Within r2SCAN, AgRhPuO6 (C2/c) is found to have an electron occupation of the 4d subshell per silver atom of 9.5, a centroid of the occupied Ag 4d PDOS (E_F = 0) of -2.95 eV, an electron occupation of the 4d subshell per rhodium atom of 7.1, a centroid of the occupied Rh 4d PDOS (E_F = 0) of -3.41 eV, an electron occupation of the 6d subshell per plutonium atom of 1.5 and a centroid of the occupied Pu 6d PDOS (E_F = 0) of -5.12 eV.

Within r2SCAN, V5Rh4Ir (P4/mmm) is found to have an electron occupation of the 3d subshell per vanadium atom of 3.8, a centroid of the occupied V 3d PDOS (E_F = 0) of -2.04 eV, an electron occupation of the 4d subshell per rhodium atom of 8.2, a centroid of the occupied Rh 4d PDOS (E_F = 0) of -3.26 eV, an electron occupation of the 5d subshell per iridium atom of 7.9 and a centroid of the occupied Ir 5d PDOS (E_F = 0) of -3.63 eV.

Within r2SCAN, YPd4Sn (C2/m) is found to have an electron occupation of the 5p subshell per tin atom of 2.7 and a centroid of the occupied Sn 5p PDOS (E_F = 0) of -3.61 eV.

Ba4RhAg (C2/c) was studied in r²SCAN+rVV10, where its electron occupation of the 5p subshell per barium atom equals 6.0, its centroid of the occupied Ba 5p PDOS (E_F = 0) equals -14.24 eV, its electron occupation of the 4d subshell per rhodium atom equals 9.1, its centroid of the occupied Rh 4d PDOS (E_F = 0) equals -1.97 eV, its electron occupation of the 4d subshell per silver atom equals 9.9 and its centroid of the occupied Ag 4d PDOS (E_F = 0) equals -5.01 eV.

Ce5PrN6 (C2/m) was studied in r2SCAN, where its electron occupation of the 2p subshell per nitrogen atom equals 3.9 and its centroid of the occupied N 2p PDOS (E_F = 0) equals -2.83 eV.

Ba2MgIr4Ge4 (Cmcm) was studied in r2SCAN, where its electron occupation of the 4p subshell per germanium atom equals 3.0 and its centroid of the occupied Ge 4p PDOS (E_F = 0) equals -3.41 eV.

Er3CuSiS7 (P63) was studied in r2SCAN, where its electron occupation of the 5d subshell per erbium atom equals 1.8, its electron occupation of the 3d subshell per copper atom equals 9.7, its mean energy of the filled copper 3d states measured from the valence band edge equals -1.84 eV, its electron occupation of the 3p subshell per silicon atom equals 2.2, its electron occupation of the 3p subshell per sulfur atom equals 4.7 and its mean energy of the filled sulfur 3p states measured from the valence band edge equals -2.88 eV.

Ag2Au6Zn (P42/mnm) was studied in r2SCAN, where its electron occupation of the 4d subshell per silver atom equals 9.9, its centroid of the occupied Ag 4d PDOS (E_F = 0) equals -4.76 eV, its electron occupation of the 5d subshell per gold atom equals 9.8, its centroid of the occupied Au 5d PDOS (E_F = 0) equals -4.44 eV, its electron occupation of the 3d subshell per zinc atom equals 10 and its centroid of the occupied Zn 3d PDOS (E_F = 0) equals -7.75 eV.

La3UO7 (Cmcm) was studied in r²SCAN+U, where its electron occupation of the 5f subshell per uranium atom equals 2.6, its mean energy of the filled uranium 5f states measured from the valence band edge equals -1.65 eV, its electron occupation of the 2p subshell per oxygen atom equals 4.7 and its mean energy of the filled oxygen 2p states measured from the valence band edge equals -2.80 eV.

C26H30Co2N16O6 (P-1) was studied in r²SCAN+rVV10, where its electron occupation of the 3d subshell per cobalt atom equals 7.3, its mean energy of the filled cobalt 3d states measured from the valence band edge equals -2.00 eV, its electron occupation of the 2p subshell per carbon atom equals 2.6, its mean energy of the filled carbon 2p states measured from the valence band edge equals -6.48 eV, its electron occupation of the 2p subshell per oxygen atom equals 4.7 and its mean energy of the filled oxygen 2p states measured from the valence band edge equals -4.62 eV.

TiVRhGa (F-43m) was studied in r2SCAN, where its electron occupation of the 3d subshell per titanium atom equals 2.9, its mean energy of the filled titanium 3d states measured from the valence band edge equals -2.60 eV, its electron occupation of the 3d subshell per vanadium atom equals 3.9, its mean energy of the filled vanadium 3d states measured from the valence band edge equals -2.12 eV, its electron occupation of the 4d subshell per rhodium atom equals 8.3 and its mean energy of the filled rhodium 4d states measured from the valence band edge equals -3.56 eV.

Ni2PtCu3 (R-3m) was studied in r2SCAN, where its electron occupation of the 3d subshell per nickel atom equals 8.8, its centroid of the occupied Ni 3d PDOS (E_F = 0) equals -1.85 eV, its electron occupation of the 5d subshell per platinum atom equals 9.2, its centroid of the occupied Pt 5d PDOS (E_F = 0) equals -3.61 eV, its electron occupation of the 3d subshell per copper atom equals 9.8 and its centroid of the occupied Cu 3d PDOS (E_F = 0) equals -2.72 eV.